Relaxed structures from a DFT study of the gas-phase protolysis Nb(CH3)3Cl2 + CH3OH → Nb(CH3O)(CH3)3Cl + HCl

They can include metastable forms and fragments. Learned potentials proposed many of the starting structures.

A free molecule (4 C, 1 Cl, 12 H, 1 Nb and 1 O atoms, singlet), relaxed in ωB97X-D3(BJ):
19
pbc="F F F"
Nb 0.111 0.088 -0.629
C 2.233 0.077 -0.338
H 2.511 -0.134 0.706
H 2.68 -0.684 -1.001
H 2.637 1.06 -0.636
C -0.892 -1.705 -1.228
H -1.733 -1.439 -1.892
H -1.27 -2.28 -0.369
H -0.191 -2.329 -1.81
C -0.964 1.939 -0.557
H -1.777 1.91 -1.302
H -0.28 2.758 -0.84
H -1.385 2.142 0.44
C -0.449 -0.394 2.527
H 0.507 -0.459 3.072
H -1.026 0.462 2.914
H -1.023 -1.32 2.695
O -0.207 -0.225 1.161
Cl 0.517 0.533 -2.915

The reactants' complex (4 C, 2 Cl, 13 H, 1 Nb and 1 O atoms, singlet), relaxed in ωB97X-D3(BJ):
21
pbc="F F F"
Nb -0.111 0.542 -0.114
C 0.351 1.059 1.942
H -0.581 1.132 2.525
H 0.877 2.024 1.991
H 0.992 0.288 2.399
C -0.584 -1.274 0.968
H -1.051 -2.013 0.299
H 0.377 -1.676 1.336
H -1.248 -1.112 1.828
C -0.929 2.527 0.002
H -1.163 2.805 -1.041
H -0.178 3.225 0.4
H -1.852 2.59 0.596
Cl 2.076 1.026 -0.694
Cl -2.241 0.171 -1.171
C 1.217 -2.064 -1.84
H 1.253 -2.509 -2.845
H 0.962 -2.831 -1.092
H 2.192 -1.622 -1.601
O 0.263 -0.995 -1.816
H -0.623 -1.293 -2.073
